First-principles data

According to transition-state theory on optB88-vdW//r²SCAN+rVV10 (no better than guessing on published processes), the initial uptake of bis(ethylcyclopentadienyl)ruthenium with no inhibitor on bare tetragonal W2N(001), of the β-Mo2N type versus methylated amorphous SiO2 (a model of SiOCH), with 2.8 Si-CH3 and 1.4 OH per nm² (under 10 Pa of precursor) (remark: r2SCAN+rVV10 missed its lab check on sticking probabilities; first steps on ideal surfaces, not a film's selectivity; one patch of a glass that a learned potential made; the slab has a lower form; the slab may have a lower form; this approach missed its lab check on selectivity; uptake on SiOCH may be too high; uptake on W2N(001) may be too high) has a log₁₀(r(W2N(001))/r(SiOCH)), T = 250 °C of 14.7 and a log₁₀(r(W2N(001))/r(SiOCH)), T = 350 °C of 12.4.